{"compound": "Zr2MoB6", "space_group": "P6/mmm", "method": "DFT-HSE06", "density of states within about 0.2 eV of the Fermi level [states/eV per atom]": 0.225}
{"compound": "NbPd2", "space_group": "Immm", "system": "Bi substituting for Nb, 1 in 9", "method": "DFT-r2SCAN", "density of states within about 0.4 eV of the Fermi level [states/eV per atom]": 0.648}
{"compound": "ScNbC2", "space_group": "P63/mmc", "method": "DFT-HSE06", "density of states within about 0.4 eV of the Fermi level [states/eV per atom]": 0.190}
{"compound": "barium selenide (Ba2Se3)", "space_group": "P-1", "system": "(001) facet, 13.0 Å film", "method": "DFT-HSE06", "calculated band gap [eV]": 2.73}
{"compound": "Rb2CdSnCl6", "space_group": "R-3", "system": "(10-10) surface, 6.6 Å film", "method": "DFT (LDA)", "electron affinity [eV]": 3.51}
{"compound": "In2NP", "space_group": "Pmm2", "system": "neutral In vacancy (next to 4 P), 24-atom cell, from the pure elements", "method": "DFT-PBEsol", "defect formation energy [eV]": 1.78}
{"compound": "intermetallic AgCu3Al3", "space_group": "R3m", "system": "(11-20) facet, 4.1 Å film", "method": "DFT-HSE06", "remark": "doubtful: it includes the strain energy of another functional's geometry", "surface energy [J/m²]": 1.07}
{"compound": "Na6H2ClF3", "space_group": "Cm", "method": "DFT-HSE06", "energy of formation [eV per atom]": -1.76}
{"compound": "cubic strontium titanate", "system": "In substituting for Sr, 1 in 8", "method": "PBEsol+SOC", "net spin moment of the cell [μB]": 0.999, "largest spin moment on one atom [μB]": 0.436, "largest orbital moment on one atom, in size [μB]": 0.000}
{"compound": "SiO2", "space_group": "C2/m", "system": "As substituting for Si (site 1 of 3), 1 in 12", "method": "DFT-PBEsol", "net spin moment of the cell [μB]": 1, "largest spin moment on one atom [μB]": 0.219}
{"compound": "WAl12", "space_group": "Im-3", "system": "Ti substituting for Al, 2.08% Ti", "method": "DFT-r2SCAN", "lattice constant a [Å]": 7.543, "mean distance from the doped site to its 11 nearest neighbours [Å]": 2.814, "change in volume per atom [%]": 0.173}
{"compound": "palladium lead selenide (Pd3Pb2Se2)", "space_group": "R-3m", "method": "TM", "density of states within about 0.4 eV of the Fermi level [states/eV per atom]": 0.378}
{"compound": "intermetallic CoPdNi2", "space_group": "P4/mmm", "method": "DFT-HSE06", "calculated band gap [eV]": 0.00}
{"compound": "tantalum vanadium boride (TaVB3)", "space_group": "Cmcm", "method": "PET-MAD-S 1.6 (machine-learned potential)", "volume [Å³ per atom]": 9.1}
{"compound": "intermetallic MgYScAl", "space_group": "F-43m", "system": "neutral Al-on-Y antisite, 32-atom cell, from the pure elements", "method": "DFT-PBEsol", "defect formation energy [eV]": 0.89}
{"compound": "B2 PdCu", "space_group": "Pm-3m", "system": "Mo substituting for Cu, 1 in 16", "method": "DFT-PBEsol", "substitution energy [eV]": -0.02}
{"compound": "TaW", "space_group": "Fd-3m", "system": "(311) surface, 5.8 Å film", "method": "DFT-r2SCAN", "mean distance to the nearest neighbour [Å]": 2.634, "distance between the film's outermost nuclei [Å]": 5.053, "shortest distance between two atoms [Å]": 2.499}
{"compound": "NaLiTiTeO6", "space_group": "R3", "method": "DFT-HSE06", "energy of mixing from Na2TiTeO6 and Li2TiTeO6 in the R3 structure [meV/atom]": 0.644}
{"compound": "GeAs2Te4", "space_group": "R-3m", "system": "Ir substituting for Ge, 1 in 4", "method": "DFT (LDA)", "remark": "doubtful: it includes the strain energy of another functional's geometry", "substitution energy [eV]": 0.97}
{"compound": "intermetallic SrCaAgBi", "space_group": "F-43m", "system": "neutral Bi-on-Sr antisite, 32-atom cell, from the pure elements", "method": "DFT-PBEsol", "defect formation energy [eV]": 2.18}
{"compound": "titanium nitride (Ti4N5)", "space_group": "I4/m", "system": "(100) facet, 6.6 Å film", "method": "DFT-r2SCAN", "calculated band gap [eV]": 0.00}
{"compound": "rock salt tin telluride", "system": "Fe substituting for Sn, 1 in 16", "method": "DFT-HSE06", "remark": "doubtful: the moment doesn't fit the electron count, so bands are partly filled on this k-mesh", "calculated gap between filled and empty levels [eV]": 0.000, "net spin moment of the cell [μB]": 4.244, "largest spin moment on one atom [μB]": 3.511}
{"compound": "Be6NiZn", "space_group": "R-3m", "system": "(11-20) surface, 5.5 Å film", "method": "DFT-HSE06", "calculated band gap [eV]": 0.00}
{"compound": "calcium palladium silver antimonide (Ca2Pd3AgSb4)", "space_group": "C222", "system": "Zn substituting for Pd (5-fold site), 1 in 9", "method": "DFT-PBEsol", "substitution energy [eV]": 1.00}